{"compound": "cubic Nb", "space_group": "Im3̄m", "system": "He interstitial at the 1/2⟨111⟩ screw dislocation, b = 1/2⟨111⟩, line direction ⟨111⟩, defect spacing of 8.5 Å along the line", "method": "PBEsol", "distance from He to its nearest atom (at the core) [Å]": 1.98, "Löwdin charge of He (at the core) [e]": 0.24, "distance of its best site from the core's centre [Å]": 7.2, "excess Voronoi volume of its best site in the clean core [%]": 1.0}